DFT results

Q: What does HISS give for regular Si-Si bonding site near the interface of Si(001) with SiO<sub>2</sub> (0.2 Å into the amorphous SiO2 from interface 2, total charge 0, reaction: Si-Si + HCl → Si-Cl + H-Si) (remark: one path at one site in one model; an end point may not be fully relaxed; more than one step, with one saddle converged; not checked against measurements)?
A: The barrier for the forward reaction is 2.92 eV.

Q: What does r2SCAN give for the dangling bond of a carbon antisite (top-layer silicon site, bonded to three carbon atoms) near the polar-face 4H-SiC–SiO<sub>2</sub> interface of model 4 (0.9 Å into the 4H-SiC from interface 1, the Si face, (0001), of 4H-SiC against SiO2, total charge 0, reaction: among the atoms of C• + NH3, a step that breaks Si-N and forms C-N) (remark: one path at one site in one model; a more direct path may be much lower; not checked against measurements)?
A: The barrier for the forward reaction is 0.66 eV.

Q: What does HSE06 give for oxygen vacancy (V_O) close to the interface between amorphous SiO<sub>2</sub> and amorphous InGaZnO<sub>4</sub> (model 2) (5.4 Å into the amorphous SiO2 from interface 1, total charge 0, reaction: Si-Si + HF → Si-F + H-Si) (remark: one path at one site in one model; not checked against measurements)?
A: The barrier for the forward reaction is 2.10 eV, the activation energy of the reverse reaction is 2.82 eV and the energy difference between final and initial states, E<sub>f</sub> − E<sub>i</sub> is -0.73 eV.

Task: estimate the HISS result for a Si dangling bond (backed by two O and one Ge) near the interface of SiO2 on Ge(001) (1.1 Å into the amorphous SiO2 from interface 2, total charge +1, reaction: Si-H + H in a bond of the channel → bare Si + H2) (remark: one path at one site in one model; the bonds that change differ from those named; more than one step, with one saddle converged; the same calculation in HSE06 missed its lab check).
Answer: barrier for the forward reaction 2.19 eV and activation energy of the reverse reaction 2.50 eV

Q: What does HSE06 give for an O vacancy near the interface of amorphous Al2O3 on amorphous InGaZnO4 (2.5 Å into the amorphous InGaZnO4 from interface 2, total charge +1, reaction: H in the O vacancy → the vacancy + H on a nearby anion) (remark: one path at one site in one model; a doubtful saddle; an end point may not be fully relaxed; may include a change elsewhere in the stack; no saddle lies above both ends; more than one step, with one saddle converged; the path dips below its start; not checked against measurements)?
A: The barrier for the forward reaction is 0.86 eV.

Task: estimate the HSE06 result for a Si dangling bond (backed by three N) near the interface of Si3N4 on the polar faces of Al0.25Ga0.75N (1.0 Å into the amorphous Si3N4 from interface 2, the N face, (000-1), of Al0.25Ga0.75N against Si3N4, total charge 0, reaction: Si-H → bare Si + H on a nearby anion) (remark: one path at one site in one model; a route with other bond changes is lower; not checked against measurements).
Answer: barrier for the forward reaction 2.89 eV and activation energy of the reverse reaction 1.37 eV

Task: estimate the r2SCAN result for an O vacancy near the interface of orthorhombic Hf0.5Zr0.5O2(100) on amorphous SiO2 (0.3 Å into the orthorhombic Hf0.5Zr0.5O2 from interface 1, total charge +1, reaction: H in the O vacancy → the vacancy + H on a nearby anion) (remark: one path at one site in one model; not checked against measurements).
Answer: barrier for the forward reaction 1.32 eV, activation energy of the reverse reaction 0.71 eV and energy difference between final and initial states, E<sub>f</sub> − E<sub>i</sub> 0.60 eV

Task: estimate the HSE06 result for Si dangling bond with two N and one O back bonds near the Si(001)/Si<sub>2</sub>N<sub>2</sub>O interface (3.5 Å into the amorphous Si2N2O from interface 1, total charge 0, reaction: Si• + HF → Si-F + H) (remark: one path at one site in one model; the released atom ends up bonded, not free; an end point may not be fully relaxed; not checked against measurements).
Answer: barrier for the forward reaction 0.98 eV, activation energy of the reverse reaction 1.52 eV and energy difference between final and initial states, E<sub>f</sub> − E<sub>i</sub> -0.54 eV